Simulation summary

Task: estimate the r²SCAN ΔSCF on r²SCAN+rVV10 geometries result for a Cl atom (bonded to Hf, and to Si of the surface) of intact adsorbed HfCl4 on bare Si(111), with adatoms and rest atoms (2×2) (coverage 0.65 per nm²) (remark: not checked against measurements; the real surface's full reconstruction is left out; partly dissociated, with a bond stretched by over 18%; at best metastable, as a reacted form is lower).
Answer: Cl 2p3/2 XPS chemical shift referenced to the Cl atom bonded to Hf in the free HfCl$_4$ molecule -1.97 eV, initial-state contribution to the Cl 2p3/2 core-level shift relative to Cl bonded to Hf in gas-phase HfCl$_4$ 0.28 eV and final-state contribution to the Cl 2p3/2 core-level shift relative to Cl bonded to Hf in gas-phase HfCl$_4$ -2.25 eV

Q: What does HSE06 give for the silicon–nitrogen complex (Si$_{Ge}$–N$_{Ge}$) in alpha-germanium (at the measured lattice, charge 0, spin 1/2, about Cs symmetry, nucleus: N with 1 Si at 1.80 Å and 2 Ge at 1.99 to 2.00 Å, part of the defect, 3.02 Å from the atom with the most spin)?
A: The local p-channel spin population (PAW-sphere projection) is 0.048 electrons.

Task: estimate the r²SCAN on HSE06 geometries result for the zinc–titanium complex (Zn$_{In}$–Ti$_{In}$) in cubic indium sesquioxide (charge +1, spin 1/2, on the In site with 6 O at a mean 2.19 Å and the In site with 6 O at a mean 2.19 Å, about C1 symmetry, nucleus: In with 6 O at 2.12 to 2.26 Å, 2.26 Å from the atom with the most spin) (remark: a lower, rearranged state exists; the isotropic part lacks core polarization).
Answer: ¹¹⁵In isotropic hyperfine constant -55.8 MHz and anisotropic ¹¹⁵In hyperfine interaction constant b (A∥ = a + 2b) -2.26 MHz

Task: estimate the r2SCAN result for molybdenum at an interstitial site in zinc-blende gallium monoarsenide (ground-state structure at each charge state q).
Answer: E(+/2+) - E$_{VBM}$ 0.17 eV, pressure coefficient of the (+2/+1) transition level relative to the valence band maximum -23 meV/GPa and pressure coefficient of the energy separation from the (+2/+1) level up to the CBM 133 meV/GPa

Task: estimate the LDA result for yttrium and vanadium co-doped tetragonal-phase HfO$_2$ (P42/nmc), at 6.25% and 6.25% of cation sites, respectively (zero stress, one Hf$_{28}$Y$_2$V$_2$O$_{64}$ special quasirandom structure (SQS)) (remark: not checked against measurements; the tetragonal cell is distorted, and is tetragonal only on average).
Answer: shortest edge length of the pseudo-cubic unit cell 5.016 Å, intermediate pseudocubic lattice constant 5.041 Å and long-axis lattice parameter of the pseudocubic cell 5.110 Å

Q: What does r²SCAN with semicore states give for an In atom (bonded to 5 O at 2.06 to 2.17 Å) in amorphous InZnO_x (In/Zn = 2/1) (defect-free, melt-quenched sample 4) (remark: such values missed their lab check, which had only other elements; a learned potential made the glass)?
A: The ¹¹⁵In nuclear quadrupole coupling constant (C_Q) is -154 MHz.

Task: estimate the HSE06 on r²SCAN geometries result for an O atom (bonded to 4 In; to 3 In without the defect; 3.36 Å from the defect) at an O vacancy (charge 0; the missing O was bonded to 2 In, 1 Ga and 1 Zn; nearest metals In at 1.9 Å, Ga at 2.2 Å, Zn at 2.4 Å, In at 2.8 Å and Ga at 3.5 Å) in amorphous In-Ga-Zn-O (In:Ga:Zn = 2:3:1) (remark: such values missed their lab check; a learned potential made the glass).
Answer: nuclear quadrupole coupling constant C_Q of ¹⁷O 2.40 MHz

Task: estimate the harmonic transition-state theory on optB88-vdW//rev-vdW-DF2 result for the reaction Al(N(CH3)2)2(acac)* → Al(N(CH3)2)(acac)* + N(CH3)2* on Al/Cu-terminated θ-CuAl2(101) (acac: acetylacetonate) (remark: the same calculation in rev-vdW-DF2 missed its lab check on barriers).
Answer: log10 of the forward rate coefficient in s⁻¹ at 200 °C 11.5, log10 of the forward rate coefficient in s⁻¹ at 300 °C 11.8, log10 of the forward rate coefficient in s⁻¹ at 400 °C 11.9, lg(k$_{rev}$/s⁻¹) at 300 °C, site-normalised, unit coverages 8.9 and log10 of the reactive sticking coefficient at 300 °C 0.0

Task: estimate the r2SCAN result for a free-standing 1.02 nm diameter [100] nanowire of titanium trialuminide (space group I4/mmm) (tI8 D0₂₂ lattice, 20 atoms per period along the axis, as Al$_{15}$Ti$_5$).
Answer: fractional coordination loss 1 − ⟨Z⟩/Z$_{bulk}$ of the ideal cut (neighbors within 3.24 Å) 28 % and ratio of undercoordinated to total atoms N$_{uc}$/N$_{tot}$ for the ideal bulk truncation 70 %

Q: What does r2SCAN give for the vacancy–lithium complex (Vac$_{Se}$–Li$_{Zn}$) in zinc-blende ZnSe (space group F$\bar{4}$3m) (charge -1, atom: Li with 3 Se at 2.47 Å, part of the defect) (remark: the vacancy's electrons may be shared out unevenly)?
A: The ground-state partial charge on lithium from Bader analysis is 0.86 e.

Q: What does rev-vdW-DF2 give for gaseous Fe(tBu-dad)2 (from the crystal with space group Pnma, 4 formula units per primitive cell)?
A: The μ is 0.24 D and the mean bond length ⟨d(Fe–N)⟩ is 1.883 Å.

Q: What does r²SCAN+rVV10 give for the reaction O(surface) + 2 HCl(g) → 2 Cl(surface) + H2O(g) on SiO$_2$(0001) α-quartz slab, initially clean with siloxane termination, following replacement of oxygen by chlorine (4.9 O nm⁻², 2 Cl for each) (surface area of 1.44 nm² per cell) (remark: not checked against measurements; a rebuilt layer, which a real surface needn't reach)?
A: The ΔE$_r$ averaged over coverage from 0 to this value is -0.29 eV and the mean reaction energy between 3.5 nm⁻² and this coverage is 0.15 eV.

Q: What does r2SCAN give for an O atom (bonded to 2 In and 2 Zn; 2.72 Å from the defect) at an O vacancy with one H 4.0 Å away (charge +1; as H on metal; the missing O was bonded to 1 In and 2 Zn; the metals nearest to the vacant site are Zn at 1.8 Å, In at 2.2 Å, Zn at 2.3 Å, In at 2.8 Å and Ga at 3.1 Å) in amorphous InGaZnO4 (cooled at 270 K/ps) (remark: not checked against measurements; a learned potential made the glass; includes a lasting rearrangement of the glass; without the cell's charged background, about 0.2 eV higher per unit of positive charge; with the core hole its sign may differ)?
A: The O 1s binding energy shift without final-state effects, relative to the O average in the defect-free film is 0.32 eV and the O 1s binding energy shift without final-state effects, relative to the same atom in the absence of the defect is 0.58 eV.

Q: What does HSE06 give for vanadium replacing aluminum in alpha-aluminium oxide (charge -1, spin 3/2, about C3 symmetry, nucleus: Al with 6 O at 1.86 to 1.99 Å, 3.51 Å from the atom with the most spin, mean of 3 alike)?
A: The ²⁷Al nuclear quadrupole coupling constant (NQCC) is -5.26 MHz, the electric field gradient asymmetry parameter is 0.33, the local spin population from Voronoi analysis is 0.003 electrons, the s-orbital spin population in the atom's PAW sphere is 0.001 electrons, the local p-channel spin population (PAW-sphere projection) is 0.001 electrons and the d-orbital spin population in the atom's PAW sphere is 0.001 electrons.

Q: What does r²SCAN-D4/SMD//B3LYP-D4 give for the reaction of SiF$_3$–OSiH$_3$ (model compound for SiO$_2$) with H$_3$PO$_4$ and the H$_3$O⁺ ion that cleaves the Si–O linkage in water (1 M pre-complexed etchant, +3 explicit H2O, associative route) (remark: this method missed its lab check; no saddle was found, so a constrained structure stands in for it)?
A: The free energy at 25 °C of the third activated complex (cleavage of the Si-O bond) with the separated reactants taken as zero is 56.7 kJ/mol.

Task: estimate the HSE06 on r²SCAN geometries result for an O atom (of a hydroxyl; neighbours Zn at 2.07 Å (which has 4 O), In at 2.15 Å (5 O), In at 2.35 Å (6 O); H at 0.995 Å; 0.99 Å from the defect) at an O vacancy holding two H (charge +2; as one H on metal and a hydroxyl; the missing O was bonded to 2 In and 2 Zn; nearest metals Zn at 1.8 Å, In at 2.4 Å, In at 2.4 Å, Zn at 2.8 Å and Zn at 3.6 Å) in amorphous InZnO_x (In/Zn = 1/5) (remark: such values missed their lab check; a learned potential made the glass).
Answer: nuclear quadrupole coupling constant C_Q of ¹⁷O -4.45 MHz and quadrupolar asymmetry parameter η$_Q$ 0.74

Task: estimate the LDA on r²SCAN+rVV10 geometries result for a polar Pca2_1 ZrO$_2$(001) slab between the Ti faces of two TiN(111) electrodes shorted together (8 cation planes thick, rock-salt TiN strained to fit the film, abrupt single-domain model, polarization counted from cubic fluorite, with 1/2 F added for each outermost cation at its top interface, polarized toward the top interface) (remark: not checked against measurements).
Answer: electric field across the film thickness (negative when opposing the polarisation) -0.1 MV/cm

Task: estimate the HSE06-D3(BJ)//r²SCAN+rVV10 result for the ligand transfer O* + GeF4 → O-GeF3* + F*, which hands F to a top Hf atom (originally bonded to 6 O) on pristine monoclinic HfO$_2$($\bar{1}$11) (surface area of 1.31 nm² per cell) (remark: not checked against measurements; the ligand ends on another atom).
Answer: reaction energy from the separated reactants to the product, at the best site found -3.07 eV

Q: What does HSE06 give for near-interfacial O_i defect in an a-Al$_2$O$_3$/a-InGa$_3$Zn$_2$O$_8$ stack (distance 5.8 Å into a-InGa$_3$Zn$_2$O$_8$ from interface 1, bonding: 1 O (q = +2), 1 Ga + 2 In + 1 Zn (q = -2)) (remark: one site in one model; the glass itself may hold the carrier; this method missed its lab check; includes rebonding)?
A: The charge transition level above the a-InGa$_3$Zn$_2$O$_8$ VBM for +2 → +1, at the fixed geometry of the initial charge state is 2.91 eV, the lattice relaxation energy following the vertical +2 → +1 transition is 1.97 eV and the offset ΔQ of the potential energy minima in the configuration coordinate diagram, +2/+1 is 8.1 amu^½ Å.

Task: estimate the PBEsol result for a (110) superlattice of rock-salt MgO and ZnO (2 and 2 cation planes in turn, stress-free, space group Pmmn, pseudocubic axes a ≤ b) (remark: the same calculation in PBEsol on the r2SCAN+rVV10 structure missed its lab check).
Answer: optical dielectric constant along the a axis 4.04, ε$_∞$ along b 4.04 and ε$_∞$ (E ∥ c) 4.22

Task: estimate the r²SCAN+rVV10 result for potassium replacing aluminum in ordered AlSb$_{0.75}$As$_{0.25}$ (space group P$\bar{4}$3m) (alloy with an ordered atomic arrangement) (remark: this charge state isn't settled).
Answer: nearest-neighbor K-As distance (charge state 0) 2.97 Å and distance of the K atom from the lattice site, charge 0 1.00 Å

Q: What does RPBE on rescaled r²SCAN geometries give for Ar trapped at a vacancy of C in titanium(IV) carbide (space group Fm$\bar{3}$m) (Ar with 6 Ti and 12 C neighbors, including vacancy formation, chemical potentials from gaseous Ar and pure C) (remark: not checked against measurements)?
A: The solution energy E$_{sol}$ excluding zero-point energy is 6.55 eV and the solution energy including r2SCAN zero-point energy is 6.61 eV.

Q: What does a mean-field microkinetic model on r²SCAN+rVV10//rev-vdW-DF2 (worse than guessing on published processes) give for thermal ALD of CuAl on Al/Cu-terminated η2-CuAl(001) (axes b < c < a) from [CuI]3, then AlI3, then H2 (doses: 10 Pa for 2 s then 100 Pa for 10 s then 100 Pa for 10 s, with 5 s purges) (remark: this model missed its lab check; growth may be false or begin too cold, as the functionals may put it too far downhill; growth from the precursor alone may be false; no growth of CuAl)?
A: The net Al growth per cycle at 100 °C is -0.015 atoms/nm² and the net Cu growth per cycle at 100 °C is 0.13 atoms/nm².

Task: estimate the TASK result for N_O point defect close to the interface of amorphous HfO$_2$ on amorphous InGa$_3$Zn$_2$O$_8$ (interface 1, depth 2.3 Å into a-InGa$_3$Zn$_2$O$_8$, CN(Ga) = 2, CN(In) = 1) (remark: one site in one model; a metastable level in HSE06; includes a wider rearrangement of the stack; not converged with the cell's size; the same calculation in HSE06 missed its lab check).
Answer: (+3/+2) charge transition level above the VBM of amorphous InGa$_3$Zn$_2$O$_8$ 1.44 eV and (+2/+1) charge transition level above the VBM of amorphous InGa$_3$Zn$_2$O$_8$ 1.27 eV